Relaxed structures from a DFT study of K on In's site in InAl3As4 (P-43m)

They can include metastable forms and reference structures, such as a clean host or a free molecule. Learned potentials proposed many of the starting structures, and made any amorphous part.

A periodic cell (Al18As24In5K, charge -2), relaxed in r2SCAN:
48
Lattice="-5.7807 -5.7807 5.7807 -5.7807 5.7807 5.7807 -5.7807 0 -11.5614" pbc="T T T"
Al -8.623 -0.102 -8.693
As -7.276 1.471 -7.324
As -10.017 4.218 -7.259
As -10.03 -1.532 -7.247
In -5.776 -0.019 -5.86
In -11.536 -0.021 -5.775
Al -8.655 2.868 -5.819
Al -8.65 -2.929 -5.696
As -13.021 -1.522 -4.267
As -7.225 -1.489 -4.273
As -10.028 1.492 -4.271
As -9.971 -4.26 -4.188
As -13.022 4.202 -4.233
Al -11.483 -2.919 -2.883
Al -8.647 -0.009 -2.897
Al -2.917 -0.011 -2.94
Al -11.572 2.852 -2.877
Al -14.439 -0.092 -2.829
As -7.276 -4.253 -1.468
As -10.046 -1.47 -1.475
As -4.208 -1.547 -1.488
As -13.056 1.471 -1.46
As -7.265 1.536 -1.547
As -10.012 4.235 -1.517
In -5.722 0.047 -0.086
Al -8.656 -2.857 0.016
In -11.553 -0.001 0.04
Al -8.638 2.886 0.011
As -10.093 -4.302 1.43
As -7.22 -1.41 1.43
As -13.064 -1.519 1.513
As -10.025 1.508 1.528
As -4.226 1.463 1.485
As -7.252 4.239 1.539
Al -5.754 -2.835 2.846
Al -11.526 -2.866 2.866
Al -14.431 0.022 2.902
Al -8.634 0.001 2.906
Al -11.534 2.892 2.917
Al -5.675 2.868 2.921
As -7.766 -3.779 3.774
As -10.109 -1.423 4.307
As -7.252 1.506 4.288
K -6.093 -5.391 5.481
Al -8.702 -2.832 5.783
In -11.591 0.045 5.835
Al -8.61 2.862 5.875
As -10.035 1.463 7.336

A periodic cell (Al18As24In5K), relaxed in r2SCAN with forces of up to 0.12 eV/Å left:
48
Lattice="-5.7807 -5.7807 5.7807 -5.7807 5.7807 5.7807 -5.7807 0 -11.5614" pbc="T T T"
As -7.304 1.433 -7.291
Al -8.651 -2.774 -5.786
In -5.724 0.021 -5.773
Al -8.687 2.796 -5.794
As -7.274 -1.43 -4.262
As -10.129 1.515 -4.266
As -9.786 -3.871 -3.873
Al -5.808 -2.867 -2.875
Al -8.721 0.034 -2.886
Al -11.705 2.921 -2.927
Al -5.839 2.898 -2.903
Al -11.689 -2.805 -2.811
Al -2.871 0.056 -2.839
As -10.091 -1.458 -1.457
As -4.276 -1.512 -1.525
As -13.148 1.486 -1.485
As -7.323 1.512 -1.5
As -10.113 4.249 -1.525
As -7.267 -4.261 -1.437
Al -8.696 -2.867 0.033
K -16.472 -0.004 0.045
In -11.609 0.041 0.033
In -5.808 -0.04 -0.042
Al -8.719 2.892 -0.01
As -1.464 -1.443 1.409
As -4.29 1.462 1.44
As -10.067 -4.249 1.53
As -13.148 -1.488 1.481
As -7.313 -1.483 1.512
As -10.095 1.521 1.519
As -7.351 4.295 1.477
Al -2.89 -0.074 2.808
Al -5.916 2.788 2.776
Al -5.888 -2.933 2.927
Al -8.719 -0.005 2.892
Al -14.435 0.002 2.996
As -4.067 3.905 3.891
As -4.305 -1.514 4.237
As -10.092 -1.526 4.257
As -7.349 1.489 4.284
As -7.214 -4.375 4.354
Al -8.661 -2.957 5.693
In -5.769 0.011 5.723
In -11.537 -0.035 5.809
Al -8.674 2.932 5.825
As -7.291 -1.505 7.202
As -10.101 1.526 7.289
Al -8.674 -0.002 8.572

A periodic cell (Al18As24In5K, atomic moments summing to 1.1 μB), relaxed in r2SCAN:
48
Lattice="-5.7807 -5.7807 5.7807 -5.7807 5.7807 5.7807 -5.7807 0 -11.5614" pbc="T T T"
As -7.287 1.425 -7.303
Al -8.629 -2.775 -5.793
In -5.724 0.023 -5.776
Al -8.663 2.781 -5.786
As -7.258 -1.434 -4.257
As -10.122 1.509 -4.269
As -9.764 -3.891 -3.891
Al -5.798 -2.87 -2.866
Al -8.714 0.029 -2.887
Al -11.695 2.914 -2.928
Al -5.836 2.897 -2.896
Al -11.67 -2.804 -2.817
Al -2.886 0.053 -2.847
As -10.092 -1.456 -1.462
As -4.278 -1.506 -1.512
As -13.133 1.478 -1.483
As -7.321 1.512 -1.5
As -10.11 4.244 -1.521
As -7.268 -4.255 -1.435
Al -8.694 -2.86 0.03
K -16.624 0.019 -0.01
In -11.598 0.034 0.041
In -5.805 -0.025 -0.039
Al -8.717 2.888 -0.005
As -10.074 -4.244 1.522
As -13.137 -1.493 1.483
As -7.306 -1.474 1.51
As -10.093 1.521 1.525
As -4.297 1.474 1.464
As -7.356 4.295 1.486
Al -2.89 -0.077 2.814
Al -5.923 2.791 2.788
Al -5.879 -2.921 2.92
Al -8.718 -0.009 2.898
Al -14.422 -0.013 3.001
As -4.029 3.887 3.88
As -4.299 -1.519 4.24
As -7.261 -4.331 4.32
As -10.104 -1.516 4.267
As -7.355 1.492 4.292
Al -8.678 -2.945 5.705
In -5.766 0.008 5.721
In -11.55 -0.023 5.815
Al -8.683 2.926 5.831
As -7.283 -1.508 7.196
As -7.258 4.318 7.203
As -10.101 1.521 7.3
Al -8.65 0.002 8.561

A periodic cell (Al18As24In5K, charge +2, atomic moments summing to 1 μB), relaxed in r2SCAN:
48
Lattice="-5.7807 -5.7807 5.7807 -5.7807 5.7807 5.7807 -5.7807 0 -11.5614" pbc="T T T"
As -7.246 -1.483 -9.974
As -9.379 3.616 -7.527
As -7.56 1.796 -7.422
As -10.008 -1.506 -7.304
Al -8.772 -2.963 -5.728
In -5.858 -0.019 -5.655
Al -8.651 2.895 -5.334
As -10.191 -4.394 -4.288
As -7.397 -1.525 -4.23
As -10.139 1.457 -4.134
Al -11.522 -2.855 -2.967
Al -14.222 -0.073 -2.956
Al -5.798 -2.899 -2.884
Al -2.969 -0.025 -2.932
Al -8.721 -0.016 -2.796
Al -11.583 2.915 -2.774
As -7.326 -4.219 -1.466
As -10.101 -1.529 -1.461
As -4.273 -1.544 -1.502
As -7.344 1.551 -1.486
As -13.095 1.495 -1.444
As -10.091 4.341 -1.428
In -5.854 -0.046 -0.116
Al -8.703 -2.868 0.036
In -11.556 0.008 0.029
Al -8.669 2.938 0.085
As -4.285 1.401 1.332
As -10.135 -4.228 1.521
As -7.305 -1.47 1.505
As -10.065 1.521 1.521
As -7.196 4.306 1.571
As -13.016 -1.397 1.67
Al -5.724 -2.82 2.836
Al -2.935 0.009 2.82
Al -5.697 2.71 2.787
Al -8.671 0.04 2.91
Al -11.563 -2.849 2.991
Al -14.519 0.075 2.952
As -7.558 -3.98 4.015
As -10.073 -1.423 4.31
As -7.26 1.55 4.274
In -5.699 0.067 5.679
Al -8.719 -2.801 5.801
In -11.581 0.077 5.786
Al -8.629 2.907 5.831
As -7.148 -1.488 7.135
As -10.005 1.448 7.356
K -11.436 -0.285 10.697

A periodic cell (Al18As24In5K, charge -1, atomic moments summing to 0.5 μB), relaxed in r2SCAN with forces of up to 0.11 eV/Å left:
48
Lattice="-5.7807 -5.7807 5.7807 -5.7807 5.7807 5.7807 -5.7807 0 -11.5614" pbc="T T T"
As -7.291 1.435 -7.295
Al -8.655 -2.792 -5.771
In -5.724 0.022 -5.789
Al -8.684 2.809 -5.813
As -7.26 -1.427 -4.274
As -10.115 1.514 -4.273
As -9.772 -3.881 -3.885
Al -5.812 -2.872 -2.877
Al -8.723 0.019 -2.887
Al -2.879 0.049 -2.854
Al -11.691 2.908 -2.924
Al -5.838 2.899 -2.902
Al -11.66 -2.815 -2.827
As -4.274 -1.524 -1.53
As -13.139 1.489 -1.481
As -7.32 1.501 -1.504
As -10.097 4.245 -1.529
As -7.261 -4.268 -1.431
As -10.112 -1.444 -1.447
In -5.795 -0.046 -0.051
Al -8.702 -2.862 0.018
K -16.622 0.033 0.034
In -11.609 0.046 0.045
Al -8.71 2.89 -0.008
As -4.308 1.451 1.432
As -10.069 -4.248 1.521
As -13.144 -1.493 1.488
As -7.312 -1.482 1.502
As -10.09 1.524 1.525
As -7.337 4.282 1.487
Al -2.891 -0.066 2.809
Al -5.866 2.801 2.797
Al -5.877 -2.925 2.919
Al -8.712 -0.007 2.895
Al -14.437 0.018 2.982
As -4.063 3.931 3.929
As -4.293 -1.514 4.237
As -7.261 -4.336 4.321
As -10.098 -1.519 4.264
As -7.336 1.492 4.277
Al -8.673 -2.944 5.711
In -5.765 0.002 5.724
In -11.541 -0.022 5.821
Al -8.675 2.914 5.824
As -7.283 -1.495 7.205
As -7.265 4.31 7.208
As -10.086 1.514 7.302
Al -8.671 -0.026 8.599

A periodic cell (Al18As24In5K, charge +1, atomic moments summing to 0.5 μB), relaxed in r2SCAN:
48
Lattice="-5.7807 -5.7807 5.7807 -5.7807 5.7807 5.7807 -5.7807 0 -11.5614" pbc="T T T"
As -7.553 1.762 -7.453
As -9.37 3.587 -7.525
As -9.995 -1.499 -7.295
Al -8.76 -2.939 -5.688
In -5.851 0.01 -5.671
Al -8.649 2.867 -5.338
As -10.187 -4.382 -4.352
As -12.921 -1.486 -4.41
As -12.948 4.362 -4.356
As -7.375 -1.49 -4.225
As -10.158 1.465 -4.115
Al -11.482 -2.876 -2.983
Al -5.802 -2.889 -2.876
Al -14.222 -0.079 -2.936
Al -2.972 -0.047 -2.904
Al -8.728 -0.008 -2.79
Al -11.681 2.958 -2.837
As -7.331 -4.227 -1.466
As -4.272 -1.57 -1.474
As -7.349 1.557 -1.477
As -10.124 4.348 -1.468
As -10.098 -1.529 -1.446
As -13.103 1.502 -1.432
In -5.844 -0.037 -0.112
Al -8.69 -2.865 0.048
In -11.573 0.008 0.023
Al -8.703 2.949 0.069
As -4.278 1.387 1.359
As -10.119 -4.229 1.537
As -7.293 -1.464 1.515
As -10.076 1.518 1.523
As -7.214 4.284 1.574
As -13.027 -1.402 1.671
Al -2.885 -0.086 2.764
Al -5.71 2.688 2.808
Al -5.726 -2.821 2.864
Al -8.67 0.043 2.918
Al -14.548 0.114 2.917
Al -11.565 -2.845 2.994
As -7.572 -3.985 4.032
As -10.075 -1.425 4.323
As -7.284 1.547 4.302
In -5.691 0.064 5.681
Al -8.72 -2.807 5.828
In -11.6 0.067 5.8
Al -8.627 2.908 5.917
As -10.03 1.419 7.381
K -11.355 -0.227 10.644

A periodic cell (Al18As24In5K, charge +1, atomic moments summing to 1.6 μB), relaxed in r2SCAN:
48
Lattice="-5.7807 -5.7807 5.7807 -5.7807 5.7807 5.7807 -5.7807 0 -11.5614" pbc="T T T"
As -10.047 -1.528 -7.29
As -7.299 1.442 -7.286
Al -8.604 -2.823 -5.771
In -5.754 -0.01 -5.791
Al -8.645 2.789 -5.716
As -7.255 -1.465 -4.24
As -10.101 1.49 -4.243
As -9.796 -4.015 -3.942
Al -14.382 -0.029 -2.958
Al -5.798 -2.905 -2.861
Al -2.985 -0.077 -2.916
Al -8.701 0.002 -2.874
Al -11.646 2.929 -2.938
Al -5.823 2.883 -2.874
Al -11.623 -2.849 -2.8
As -7.291 -4.274 -1.451
As -4.293 -1.555 -1.466
As -10.073 -1.481 -1.456
As -13.09 1.488 -1.495
As -7.32 1.504 -1.493
As -10.092 4.224 -1.498
K -16.887 0.355 -0.375
Al -8.693 -2.888 0.027
In -11.578 0.025 0.031
In -5.801 -0.01 -0.04
Al -8.703 2.869 0.017
As -10.092 -4.268 1.512
As -13.085 -1.507 1.504
As -7.315 -1.471 1.5
As -4.297 1.442 1.51
As -10.079 1.503 1.536
As -7.311 4.264 1.505
Al -5.785 -2.845 2.847
Al -2.845 -0.09 2.827
Al -5.879 2.786 2.848
Al -8.707 -0.006 2.919
Al -14.42 -0.07 2.989
As -4.027 3.918 3.997
As -7.585 -4.066 4.051
As -10.116 -1.494 4.288
As -7.339 1.484 4.314
In -5.747 0.012 5.735
Al -8.769 -2.861 5.83
In -11.573 0.008 5.824
Al -8.634 2.927 5.86
As -7.235 -1.527 7.225
As -7.179 4.372 7.166
As -10.059 1.488 7.318

A periodic cell (Al18As24In5K, charge +2, atomic moments summing to 1 μB), relaxed in r2SCAN:
48
Lattice="-5.7807 -5.7807 5.7807 -5.7807 5.7807 5.7807 -5.7807 0 -11.5614" pbc="T T T"
Al -8.614 -0.06 -8.673
As -7.173 1.371 -7.298
Al -8.651 2.655 -5.887
Al -8.655 -2.849 -5.836
In -5.71 -0.063 -5.734
As -7.32 -1.486 -4.276
As -10.12 1.495 -4.307
As -9.869 -4.023 -4.03
Al -11.699 2.876 -2.979
Al -8.747 -0.015 -2.899
Al -5.922 2.878 -2.924
Al -5.891 -2.884 -2.845
Al -11.619 -2.832 -2.835
Al -3.013 0.008 -2.83
As -13.195 1.409 -1.576
As -10.17 4.2 -1.56
As -7.36 -4.304 -1.471
As -10.105 -1.469 -1.456
As -7.388 1.512 -1.486
As -4.393 -1.479 -1.43
K -16.505 -0.244 -0.244
Al -8.735 -2.898 0.018
In -11.648 0.025 0.007
In -5.977 -0.022 0.047
Al -8.84 2.849 -0.025
As -13.21 -1.534 1.398
As -1.569 -1.475 1.382
As -7.527 4.322 1.432
As -10.121 -4.248 1.544
As -10.174 1.503 1.545
As -7.375 -1.543 1.61
As -4.195 1.721 1.757
Al -14.494 -0.073 2.933
Al -8.849 -0.059 2.919
Al -6.306 2.839 2.858
Al -5.85 -2.968 2.969
As -4.107 3.549 3.571
As -4.283 -1.531 4.217
As -7.366 -4.37 4.349
As -10.195 -1.572 4.284
As -7.513 1.409 4.349
Al -8.686 -2.872 5.741
In -5.74 0.024 5.67
In -11.645 -0.044 5.792
Al -8.813 2.889 5.834
As -7.186 -1.528 7.139
As -10.169 1.444 7.31
Al -8.656 -0.122 8.433

A periodic cell (Al18As24In5K, charge +1, atomic moments summing to 1.6 μB), relaxed in r2SCAN:
48
Lattice="-5.7807 -5.7807 5.7807 -5.7807 5.7807 5.7807 -5.7807 0 -11.5614" pbc="T T T"
K -6 0.029 -11.304
As -7.283 1.452 -7.323
Al -8.613 -2.869 -5.833
In -5.763 -0.019 -5.823
Al -8.686 2.863 -5.835
As -7.257 -1.5 -4.304
As -10.049 1.472 -4.317
As -9.819 -4.075 -4.08
Al -2.927 -0.062 -2.974
Al -11.591 -2.866 -2.875
Al -8.67 -0.022 -2.926
Al -11.518 2.778 -2.853
Al -5.789 2.853 -2.92
As -7.27 -4.289 -1.516
As -10.052 -1.504 -1.517
As -4.284 -1.535 -1.541
As -13.074 1.427 -1.502
As -7.291 1.474 -1.539
As -10.055 4.243 -1.531
In -5.79 -0.028 -0.054
Al -8.67 -2.908 -0.033
In -11.561 -0.047 0.019
Al -8.676 2.845 -0.036
As -10.066 -4.285 1.455
As -13.076 -1.561 1.471
As -7.295 -1.51 1.462
As -10.058 1.48 1.478
As -4.287 1.453 1.462
As -7.295 4.222 1.467
Al -5.76 -2.884 2.817
Al -14.398 -0.063 2.901
Al -8.678 -0.025 2.861
Al -2.978 -0.023 2.93
Al -11.561 2.862 2.852
Al -5.781 2.862 2.858
As -7.482 -4.115 4.035
As -10.083 -1.518 4.233
As -7.283 1.469 4.236
As -4.255 4.197 4.203
As -4.332 -1.538 4.301
Al -8.745 2.778 5.7
Al -8.722 -2.88 5.765
In -11.595 -0.053 5.755
In -5.817 -0.01 5.781
As -7.297 -1.531 7.254
As -10.089 1.428 7.263
As -7.601 3.902 7.561
Al -8.693 -0.056 8.659

A periodic cell (Al18As24In5K, atomic moments summing to 1.1 μB), relaxed in r2SCAN:
48
Lattice="-5.7807 -5.7807 5.7807 -5.7807 5.7807 5.7807 -5.7807 0 -11.5614" pbc="T T T"
As -7.332 1.492 -7.304
K -11.519 -5.032 -5.8
Al -8.571 -2.813 -5.786
In -5.771 0.047 -5.84
Al -8.739 2.911 -5.833
As -7.229 -1.427 -4.266
As -10.072 1.516 -4.279
As -9.683 -3.945 -3.872
Al -2.974 -0.09 -2.966
Al -5.782 -2.871 -2.873
Al -8.687 0.032 -2.901
Al -11.629 2.911 -2.942
Al -11.607 -2.819 -2.79
Al -14.492 -0.082 -2.846
As -7.28 -4.254 -1.47
As -4.279 -1.528 -1.472
As -10.069 -1.428 -1.457
As -13.088 1.495 -1.516
As -7.302 1.529 -1.518
As -10.086 4.242 -1.503
Al -8.68 -2.853 0.003
In -11.592 0.061 0.04
In -5.766 0.054 -0.045
Al -8.683 2.89 0.003
As -10.082 -4.25 1.476
As -13.083 -1.516 1.47
As -7.294 -1.425 1.46
As -10.064 1.53 1.527
As -4.283 1.488 1.517
As -7.276 4.25 1.5
Al -5.771 -2.822 2.796
Al -2.868 -0.084 2.84
Al -11.59 -2.871 2.874
Al -8.68 0.028 2.908
Al -5.747 2.903 2.932
Al -14.394 -0.087 2.97
As -7.672 -3.972 3.902
As -4.297 -1.521 4.296
As -10.127 -1.444 4.269
As -7.295 1.516 4.282
As -4.344 4.305 4.321
Al -8.782 -2.825 5.799
In -11.576 0.043 5.837
In -5.785 0.021 5.774
Al -8.621 2.915 5.841
As -7.222 4.334 7.215
As -7.275 -1.514 7.259
As -10.033 1.499 7.312

A periodic cell (Al18As24In5K, atomic moments summing to 1.1 μB), relaxed in r2SCAN:
48
Lattice="-5.7807 -5.7807 5.7807 -5.7807 5.7807 5.7807 -5.7807 0 -11.5614" pbc="T T T"
As -9.878 4.037 -7.443
As -10.062 -1.53 -7.276
As -7.307 1.445 -7.275
In -5.774 -0.022 -5.806
Al -8.645 -2.867 -5.742
Al -8.661 2.824 -5.74
As -7.275 -1.473 -4.252
As -12.983 4.345 -4.349
As -10.091 1.495 -4.248
As -9.876 -4.105 -4.019
Al -5.808 -2.897 -2.866
Al -2.985 -0.064 -2.93
Al -14.424 -0.043 -2.897
Al -8.706 -0.002 -2.877
Al -11.639 2.914 -2.917
Al -5.816 2.893 -2.881
Al -11.609 -2.884 -2.824
As -7.309 -4.267 -1.46
As -4.283 -1.556 -1.475
As -10.094 -1.477 -1.467
As -13.096 1.497 -1.487
As -7.317 1.509 -1.504
As -10.074 4.224 -1.491
In -5.783 0.008 -0.058
Al -8.709 -2.875 0.014
In -11.591 0.022 0.031
Al -8.691 2.872 0.026
As -10.107 -4.271 1.489
As -13.086 -1.51 1.513
As -7.319 -1.443 1.471
As -4.298 1.442 1.505
As -10.082 1.506 1.535
As -7.293 4.26 1.521
Al -5.801 -2.814 2.831
Al -2.858 -0.09 2.849
Al -8.701 0.01 2.924
Al -5.808 2.827 2.891
Al -14.446 -0.051 2.959
As -7.676 -3.959 3.968
As -10.131 -1.467 4.296
As -7.318 1.498 4.312
K -5.593 -5.368 5.378
Al -8.78 -2.833 5.845
In -11.598 0.033 5.827
In -5.762 0.004 5.758
Al -8.634 2.914 5.878
As -7.255 -1.515 7.256
As -10.073 1.491 7.332

A periodic cell (Al18As24In5K), relaxed in r2SCAN with forces of up to 0.16 eV/Å left:
48
Lattice="-5.7807 -5.7807 5.7807 -5.7807 5.7807 5.7807 -5.7807 0 -11.5614" pbc="T T T"
As -10.074 -1.541 -7.255
As -7.341 1.498 -7.302
K -11.552 -4.874 -5.762
Al -8.577 -2.842 -5.76
In -5.772 0.055 -5.842
Al -8.762 2.921 -5.843
As -12.979 4.352 -4.36
As -7.225 -1.43 -4.268
As -10.077 1.511 -4.285
As -9.691 -3.995 -3.864
Al -2.965 -0.087 -2.979
Al -5.775 -2.867 -2.875
Al -8.686 0.032 -2.915
Al -11.634 2.907 -2.945
Al -11.594 -2.837 -2.798
As -7.283 -4.232 -1.473
As -4.27 -1.523 -1.478
As -10.07 -1.424 -1.47
As -13.093 1.491 -1.517
As -7.296 1.524 -1.522
As -10.09 4.236 -1.491
Al -8.677 -2.833 -0.001
In -11.598 0.057 0.04
In -5.757 0.054 -0.046
Al -8.679 2.881 0.001
As -10.079 -4.232 1.456
As -13.087 -1.521 1.472
As -7.285 -1.427 1.472
As -10.063 1.524 1.523
As -4.275 1.49 1.526
As -7.272 4.248 1.488
Al -5.772 -2.846 2.81
Al -2.866 -0.103 2.846
Al -11.585 -2.874 2.867
Al -8.674 0.028 2.913
Al -5.736 2.913 2.945
Al -14.399 -0.102 2.975
As -7.654 -4.01 3.899
As -10.129 -1.442 4.26
As -7.288 1.512 4.284
As -4.388 4.354 4.362
Al -8.779 -2.846 5.771
In -11.582 0.048 5.826
In -5.791 0.005 5.778
Al -8.604 2.919 5.843
As -7.285 -1.534 7.261
As -10.028 1.499 7.301
Al -8.721 -0.098 8.718

A periodic cell (Al18As24In5K, charge -1, atomic moments summing to 0.5 μB), relaxed in r2SCAN with forces of up to 0.14 eV/Å left:
48
Lattice="-5.7807 -5.7807 5.7807 -5.7807 5.7807 5.7807 -5.7807 0 -11.5614" pbc="T T T"
As -7.303 1.436 -7.308
Al -8.625 -2.789 -5.791
In -5.726 0.032 -5.811
Al -8.715 2.829 -5.846
As -7.243 -1.426 -4.279
As -10.105 1.506 -4.283
As -9.688 -3.833 -3.821
Al -5.796 -2.876 -2.882
Al -8.712 0.021 -2.898
Al -2.882 0.032 -2.871
Al -11.687 2.889 -2.936
Al -5.832 2.895 -2.911
Al -11.663 -2.811 -2.823
As -4.269 -1.529 -1.53
As -10.099 -1.446 -1.455
As -13.135 1.47 -1.491
As -7.312 1.5 -1.511
As -10.101 4.235 -1.536
As -7.253 -4.267 -1.434
In -5.786 -0.04 -0.055
Al -8.694 -2.863 0.017
In -11.608 0.038 0.043
Al -8.704 2.886 -0.016
K -16.7 0.183 0.13
As -4.302 1.446 1.434
As -10.067 -4.255 1.509
As -13.139 -1.512 1.472
As -7.3 -1.482 1.492
As -10.082 1.516 1.516
As -7.331 4.264 1.485
Al -2.894 -0.082 2.805
Al -5.837 2.804 2.809
Al -5.873 -2.934 2.906
Al -8.707 -0.016 2.89
Al -14.407 -0.018 2.989
As -4.188 4.035 4.041
As -4.302 -1.522 4.245
As -7.287 -4.326 4.288
As -10.102 -1.519 4.26
As -7.33 1.482 4.265
Al -8.681 -2.949 5.704
In -5.778 -0.004 5.734
In -11.541 -0.028 5.826
Al -8.669 2.897 5.815
As -7.295 -1.507 7.209
As -7.268 4.291 7.207
As -10.077 1.502 7.3
Al -8.702 -0.065 8.625

A periodic cell (Al18As24In5K, charge -1, atomic moments summing to 0.6 μB), relaxed in r2SCAN:
48
Lattice="-5.7807 -5.7807 5.7807 -5.7807 5.7807 5.7807 -5.7807 0 -11.5614" pbc="T T T"
Al -8.607 -0.096 -8.683
As -7.272 1.49 -7.312
As -10.032 -1.527 -7.247
As -10.036 4.242 -7.248
In -11.536 -0.006 -5.773
In -5.782 -0.017 -5.845
Al -8.666 2.875 -5.813
Al -8.644 -2.931 -5.704
As -13.021 -1.525 -4.28
As -7.232 -1.487 -4.27
As -10.027 1.488 -4.268
As -9.971 -4.267 -4.198
As -13.01 4.211 -4.236
Al -2.957 -0.059 -2.989
Al -11.481 -2.924 -2.889
Al -8.649 -0.007 -2.897
Al -11.56 2.853 -2.873
Al -14.436 -0.09 -2.827
As -7.272 -4.253 -1.486
As -10.055 -1.466 -1.489
As -4.221 -1.536 -1.476
As -13.055 1.477 -1.472
As -7.267 1.523 -1.526
As -10.018 4.249 -1.502
In -5.726 0.049 -0.069
Al -8.662 -2.851 -0.022
In -11.56 0.004 0.032
Al -8.646 2.887 0.009
As -10.086 -4.257 1.44
As -7.261 -1.416 1.437
As -13.07 -1.508 1.503
As -10.04 1.515 1.515
As -4.221 1.465 1.493
As -7.236 4.242 1.52
Al -5.715 -2.787 2.791
Al -11.565 -2.865 2.867
Al -14.436 0.015 2.903
Al -8.646 0.034 2.899
Al -11.535 2.898 2.908
Al -5.676 2.874 2.93
As -7.736 -3.823 3.785
As -10.117 -1.419 4.268
As -7.252 1.504 4.287
K -6.118 -5.36 5.492
Al -8.755 -2.782 5.799
In -11.593 0.057 5.822
Al -8.599 2.87 5.867
As -10.026 1.463 7.322

A periodic cell (Al18As24In5K, charge -2), relaxed in r2SCAN:
48
Lattice="-5.7807 -5.7807 5.7807 -5.7807 5.7807 5.7807 -5.7807 0 -11.5614" pbc="T T T"
Al -8.633 -0.109 -8.691
As -9.927 4.083 -7.37
As -10.034 -1.552 -7.263
As -7.255 1.434 -7.307
In -11.528 -0.041 -5.785
In -5.747 -0.036 -5.836
Al -8.639 2.817 -5.807
Al -8.642 -2.916 -5.702
As -13.018 -1.537 -4.286
As -7.217 -1.495 -4.265
As -10.041 1.468 -4.264
As -13.06 4.17 -4.228
As -9.909 -4.188 -4.106
Al -11.508 -2.912 -2.861
Al -14.424 -0.106 -2.857
Al -8.657 -0.029 -2.886
Al -2.904 -0.009 -2.915
Al -11.592 2.834 -2.873
As -4.222 -1.562 -1.494
As -10.054 -1.484 -1.454
As -13.069 1.45 -1.453
As -7.266 1.495 -1.522
As -10.02 4.207 -1.505
As -7.263 -4.289 -1.45
In -5.738 -0.01 -0.071
Al -8.659 -2.886 0.022
Al -8.643 2.856 0.021
In -11.563 -0.013 0.053
As -10.078 -4.312 1.46
As -13.069 -1.539 1.518
As -7.246 -1.455 1.454
As -4.244 1.425 1.47
As -10.04 1.482 1.535
As -7.262 4.227 1.535
Al -11.54 -2.899 2.882
Al -5.792 -2.874 2.868
Al -14.426 -0.002 2.926
Al -8.648 -0.029 2.915
Al -5.707 2.815 2.89
Al -11.542 2.869 2.923
As -7.579 -3.999 3.986
As -10.103 -1.473 4.307
As -7.263 1.473 4.293
K -5.809 -5.58 5.579
Al -8.692 -2.88 5.776
In -11.574 0.006 5.84
Al -8.635 2.836 5.864
As -10.047 1.446 7.345

A periodic cell (Al18As24In5K, charge -2), relaxed in r2SCAN with forces of up to 0.11 eV/Å left:
48
Lattice="-5.7807 -5.7807 5.7807 -5.7807 5.7807 5.7807 -5.7807 0 -11.5614" pbc="T T T"
K -6.033 0.123 -11.197
As -7.285 1.507 -7.335
Al -8.711 2.904 -5.859
Al -8.636 -2.852 -5.774
In -5.766 0.046 -5.833
As -7.231 -1.441 -4.301
As -10.059 1.507 -4.29
As -9.833 -4.06 -4.103
Al -5.78 -2.858 -2.882
Al -11.508 -2.847 -2.882
Al -8.67 0.012 -2.909
Al -2.893 0.049 -2.926
Al -11.59 2.828 -2.855
Al -14.497 -0.057 -2.836
As -7.251 -4.265 -1.464
As -4.254 -1.489 -1.515
As -10.062 -1.436 -1.462
As -7.286 1.525 -1.524
As -10.06 4.278 -1.529
As -13.062 1.448 -1.443
Al -8.657 -2.85 -0.012
In -5.761 0.034 -0.039
Al -8.69 2.895 -0.013
In -11.584 -0.008 0.078
As -10.067 -4.245 1.455
As -13.108 -1.526 1.512
As -7.262 -1.444 1.46
As -10.063 1.522 1.522
As -4.254 1.51 1.466
As -7.315 4.243 1.514
Al -11.567 -2.874 2.866
Al -5.796 -2.869 2.859
Al -14.429 0.05 2.904
Al -8.662 0.011 2.886
Al -2.939 -0.045 2.906
Al -5.728 2.901 2.902
As -7.385 -4.151 4.103
As -10.097 -1.465 4.261
As -4.328 -1.488 4.319
As -7.283 1.509 4.27
As -4.336 4.288 4.308
Al -8.667 -2.875 5.696
In -11.597 -0.021 5.824
In -5.828 -0.005 5.818
Al -8.709 2.836 5.794
As -7.313 -1.515 7.297
As -10.092 1.45 7.292
As -7.571 3.954 7.559

A periodic cell (Al18As24In5K, charge +1, atomic moments summing to 1.6 μB), relaxed in r2SCAN:
48
Lattice="-5.7807 -5.7807 5.7807 -5.7807 5.7807 5.7807 -5.7807 0 -11.5614" pbc="T T T"
As -7.405 -1.598 -9.934
As -10.073 -1.466 -7.265
As -7.286 1.515 -7.287
Al -8.632 -2.808 -5.787
In -5.758 0.042 -5.786
Al -8.639 2.878 -5.734
As -7.264 -1.436 -4.268
As -10.065 1.533 -4.261
As -9.856 -4.026 -4.044
Al -5.799 -2.858 -2.888
Al -14.415 0.041 -2.92
Al -8.68 0.033 -2.887
Al -2.952 0.003 -2.924
Al -11.55 2.912 -2.866
Al -11.602 -2.812 -2.844
As -7.301 -4.212 -1.484
As -4.296 -1.484 -1.501
As -10.071 -1.439 -1.483
As -13.074 1.532 -1.49
As -7.31 1.555 -1.517
As -10.059 4.297 -1.489
Al -8.685 -2.831 0.007
In -5.8 0.049 -0.043
In -11.566 0.051 0.036
Al -8.684 2.911 0.01
As -10.074 -4.215 1.494
As -13.066 -1.469 1.516
As -7.297 -1.43 1.491
As -4.295 1.521 1.497
As -10.063 1.551 1.528
As -7.307 4.311 1.5
Al -11.571 -2.854 2.9
Al -5.772 -2.804 2.858
Al -14.428 0.004 2.94
Al -8.691 0.034 2.902
Al -2.919 0.031 2.902
Al -5.843 2.884 2.861
As -7.545 -4.004 4.05
As -4.068 4.059 4.063
As -10.105 -1.435 4.284
As -7.319 1.537 4.285
K -5.708 -5.635 5.662
Al -8.742 -2.8 5.812
In -11.606 0.055 5.792
In -5.78 0.068 5.77
Al -8.706 2.91 5.785
As -7.266 -1.462 7.256
As -10.082 1.521 7.306
